Computed values

Ba2Pt4AgZn3 in P-4m2 was studied in DFT-r2SCAN, where its optical reflectivity R at 450 nm equals 45 %, its optical reflectivity R at 550 nm equals 51 %, its optical reflectivity R at 633 nm equals 52 % and its optical reflectivity R at 650 nm equals 53 %. Within DFT-r2SCAN, EuFeOSe in P4/nmm is found to have an optical reflectivity R at 450 nm of 15 %, an optical reflectivity R at 550 nm of 24 %, an optical reflectivity R at 633 nm of 32 % and an optical reflectivity R at 650 nm of 31 %. Y4ZnSeS2 in P2/m was studied in DFT-r2SCAN, where its optical reflectivity R at 450 nm equals 36 %, its optical reflectivity R at 550 nm equals 43 %, its optical reflectivity R at 633 nm equals 49 % and its optical reflectivity R at 650 nm equals 50 %. Within DFT-r2SCAN, Ca2Pt3Si in R-3m is found to have an optical reflectivity R at 450 nm of 59 %, an optical reflectivity R at 550 nm of 62 %, an optical reflectivity R at 633 nm of 65 % and an optical reflectivity R at 650 nm of 66 %. MgAuGe in F-43m was studied in DFT-r2SCAN, where its optical reflectivity R at 450 nm equals 30 %, its optical reflectivity R at 550 nm equals 32 %, its optical reflectivity R at 633 nm equals 65 % and its optical reflectivity R at 650 nm equals 67 %. Within DFT-r2SCAN, Mg3Pd2CuIn3 in P-62m is found to have an optical reflectivity R at 450 nm of 63 %, an optical reflectivity R at 550 nm of 60 %, an optical reflectivity R at 633 nm of 71 % and an optical reflectivity R at 650 nm of 74 %. Y2Zn6Al in C2/m was studied in DFT-r2SCAN, where its optical reflectivity R at 450 nm equals 54 %, its optical reflectivity R at 550 nm equals 56 %, its optical reflectivity R at 633 nm equals 57 % and its optical reflectivity R at 650 nm equals 57 %. Ca3PdAl3Si2 in P-62m was studied in DFT-r2SCAN, where its optical reflectivity R at 450 nm equals 51 %, its optical reflectivity R at 550 nm equals 56 %, its optical reflectivity R at 633 nm equals 50 % and its optical reflectivity R at 650 nm equals 48 %. Within DFT-r2SCAN, SrSc2Pt9 in R-3m is found to have an optical reflectivity R at 450 nm of 58 %, an optical reflectivity R at 550 nm of 63 %, an optical reflectivity R at 633 nm of 67 % and an optical reflectivity R at 650 nm of 67 %. TlCu2S2 in I4/mmm was studied in DFT-r2SCAN, where its optical reflectivity R at 450 nm equals 24 %, its optical reflectivity R at 550 nm equals 34 %, its optical reflectivity R at 633 nm equals 27 % and its optical reflectivity R at 650 nm equals 25 %. Pd5AgSb in P4/mmm was studied in DFT-r2SCAN, where its optical reflectivity R at 450 nm equals 56 %, its optical reflectivity R at 550 nm equals 56 %, its optical reflectivity R at 633 nm equals 59 % and its optical reflectivity R at 650 nm equals 60 %. TaNbCTe2 in P3m1 was studied in r2SCAN+rVV10, where its optical reflectivity R at 450 nm equals 46 %, its optical reflectivity R at 550 nm equals 40 %, its optical reflectivity R at 633 nm equals 42 % and its optical reflectivity R at 650 nm equals 46 %. LuNiPb in P-62m was studied in DFT-r2SCAN, where its optical reflectivity R at 450 nm equals 51 %, its optical reflectivity R at 550 nm equals 47 %, its optical reflectivity R at 633 nm equals 56 % and its optical reflectivity R at 650 nm equals 58 %. Y2Ir3PdSi4 in P-4m2 was studied in DFT-r2SCAN, where its optical reflectivity R at 450 nm equals 41 %, its optical reflectivity R at 550 nm equals 52 %, its optical reflectivity R at 633 nm equals 58 % and its optical reflectivity R at 650 nm equals 59 %. Within DFT-r2SCAN, LaRhSi3 in I4mm is found to have an optical reflectivity R at 450 nm of 50 %, an optical reflectivity R at 550 nm of 52 %, an optical reflectivity R at 633 nm of 55 % and an optical reflectivity R at 650 nm of 56 %. Nb2PdGa in P4/mmm was studied in DFT-r2SCAN, where its optical reflectivity R at 450 nm equals 54 %, its optical reflectivity R at 550 nm equals 56 %, its optical reflectivity R at 633 nm equals 64 % and its optical reflectivity R at 650 nm equals 65 %. Ta3Nb3Ir2 in R32 was studied in DFT-r2SCAN, where its optical reflectivity R at 450 nm equals 65 %, its optical reflectivity R at 550 nm equals 62 %, its optical reflectivity R at 633 nm equals 64 % and its optical reflectivity R at 650 nm equals 64 %. dhcp Y in P63/mmc was studied in DFT-r2SCAN, where its optical reflectivity R at 450 nm equals 49 %, its optical reflectivity R at 550 nm equals 53 %, its optical reflectivity R at 633 nm equals 52 % and its optical reflectivity R at 650 nm equals 52 %. Cu3Sn4 in C2/m was studied in DFT-r2SCAN, where its optical reflectivity R at 450 nm equals 71 %, its optical reflectivity R at 550 nm equals 77 %, its optical reflectivity R at 633 nm equals 78 % and its optical reflectivity R at 650 nm equals 78 %. Within DFT-r2SCAN, Fe2RhPt3 in Cmmm is found to have an optical reflectivity R at 450 nm of 65 %, an optical reflectivity R at 550 nm of 65 %, an optical reflectivity R at 633 nm of 65 % and an optical reflectivity R at 650 nm of 65 %. Mn5B6 in Cmmm was studied in DFT-r2SCAN, where its optical reflectivity R at 450 nm equals 48 %, its optical reflectivity R at 550 nm equals 51 %, its optical reflectivity R at 633 nm equals 53 % and its optical reflectivity R at 650 nm equals 53 %. Ca3Cu3Ga8 in Immm was studied in DFT-r2SCAN, where its optical reflectivity R at 450 nm equals 59 %, its optical reflectivity R at 550 nm equals 59 %, its optical reflectivity R at 633 nm equals 58 % and its optical reflectivity R at 650 nm equals 59 %. Within DFT-r2SCAN, CaLa2Pt9 in R-3m is found to have an optical reflectivity R at 450 nm of 51 %, an optical reflectivity R at 550 nm of 56 %, an optical reflectivity R at 633 nm of 59 % and an optical reflectivity R at 650 nm of 59 %. Within DFT-r2SCAN, Pd3PtAu12 in P4/mmm is found to have an optical reflectivity R at 450 nm of 54 %, an optical reflectivity R at 550 nm of 51 %, an optical reflectivity R at 633 nm of 60 % and an optical reflectivity R at 650 nm of 61 %. Ir in P63/mmc was studied in DFT-r2SCAN, where its optical reflectivity R at 450 nm equals 72 %, its optical reflectivity R at 550 nm equals 74 %, its optical reflectivity R at 633 nm equals 79 % and its optical reflectivity R at 650 nm equals 79 %. BaAg3Si in P4/nmm was studied in DFT-r2SCAN, where its optical reflectivity R at 450 nm equals 52 %, its optical reflectivity R at 550 nm equals 56 %, its optical reflectivity R at 633 nm equals 55 % and its optical reflectivity R at 650 nm equals 55 %. Within DFT-r2SCAN, LaCr2C2 in I4/mmm is found to have an optical reflectivity R at 450 nm of 38 %, an optical reflectivity R at 550 nm of 48 %, an optical reflectivity R at 633 nm of 58 % and an optical reflectivity R at 650 nm of 58 %. Pd2ZrGe in Cmcm was studied in DFT-r2SCAN, where its optical reflectivity R at 450 nm equals 49 %, its optical reflectivity R at 550 nm equals 54 %, its optical reflectivity R at 633 nm equals 52 % and its optical reflectivity R at 650 nm equals 53 %. HfZrRhCu in Amm2 was studied in DFT-r2SCAN, where its optical reflectivity R at 450 nm equals 46 %, its optical reflectivity R at 550 nm equals 50 %, its optical reflectivity R at 633 nm equals 55 % and its optical reflectivity R at 650 nm equals 56 %. Sc2NbRu5Si2 in P4/mbm was studied in DFT-r2SCAN, where its optical reflectivity R at 450 nm equals 53 %, its optical reflectivity R at 550 nm equals 55 %, its optical reflectivity R at 633 nm equals 51 % and its optical reflectivity R at 650 nm equals 50 %. YCd2 in P6/mmm was studied in DFT-r2SCAN, where its optical reflectivity R at 450 nm equals 41 %, its optical reflectivity R at 550 nm equals 44 %, its optical reflectivity R at 633 nm equals 57 % and its optical reflectivity R at 650 nm equals 58 %. Ti2ReHg in P4/mmm was studied in DFT-r2SCAN, where its optical reflectivity R at 450 nm equals 55 %, its optical reflectivity R at 550 nm equals 47 %, its optical reflectivity R at 633 nm equals 49 % and its optical reflectivity R at 650 nm equals 50 %.